Compound & Space group & Case & Method & Remark & Mean nearest-neighbour (NN) spacing [Å] & Film thickness measured between the outermost atomic centers [Å] & Shortest interatomic distance [Å] \\
\hline
(001)-oriented MnP-type MoAs surface & - & 9.6 Å thick layer & DFT-PBEsol & - & 2.517 & 8.709 & 2.500 \\
KO3Br & R3m & (11-20) surface, 12.1 Å film & DFT-PBE & - & 1.913 & 11.21 & 1.682 \\
(110)-oriented MoWSi$_{4}$ surface & C2/m, No. 12 & 11.9 Å thick layer & DFT-PBE & - & 2.569 & 10.70 & 2.529 \\
(010)-oriented NiFeB$_{2}$ surface & P2$_{1}$/m, No. 11 & 4.5 Å thick layer & DFT-PBEsol & doubtful & 1.921 & 2.915 & 1.767 \\
(110)-oriented B3 AlAs surface & - & 18.1 Å thick layer & DFT-PBEsol & - & 2.450 & 16.54 & 2.428 \\
(11$\bar{2}$0)-oriented InScNBi surface & P3m1, No. 156 & 5.3 Å thick layer & DFT-PBE & doubtful: the cells may differ in a second way, such as a distortion that only some of them made, so their differences needn't come from the stated change & 2.354 & 5.916 & 2.014 \\
(11$\bar{2}$0)-oriented ZnCuS$_{2}$ surface & P3m1, No. 156 & 5.5 Å thick layer & DFT-PBEsol & - & 2.214 & 4.063 & 2.175 \\
(001)-oriented α-cristobalite SiO$_{2}$ surface & P4$_{1}$2$_{1}$2, No. 92 & 5.3 Å thick layer & DFT-PBEsol & - & 1.572 & 3.524 & 1.528 \\
wurtzite CdS & P63mc & (10-10) surface, 10.9 Å film & DFT-PBE & - & 2.509 & 8.920 & 2.438 \\
(110)-oriented HfTiCrN$_{3}$ surface & I4mm, No. 107 & 8.6 Å thick layer & DFT-PBEsol & - & 2.020 & 6.630 & 1.929 \\
reidite (ZrSiO4) & I41/a & (001) surface, 10.6 Å film & DFT-PBE & - & 1.750 & 9.676 & 1.676 \\
(110)-oriented Heusler Co$_{2}$MnSi surface & Fm$\bar{3}$m, No. 225 & 5.9 Å thick layer & DFT-PBEsol & - & 2.358 & 4.147 & 2.288 \\